Calculated properties

r2SCAN+rVV10 run on rhombohedral potassium lithium beryllium fluoride (KLiBeF4) [R3] finished: static k value = 5.2
DFT (r2SCAN) run on tetragonal copper beryllium aluminum telluride (CuBeAlTe3) [I-42d] finished: static k value = 9.6
DFT (r2SCAN) run on GaF3 [Pm-3m] finished: static k value = 5.9
r2SCAN+D4 run on monoclinic Lu2(CN2)Br4 [C2/m] finished: static k value = 6.8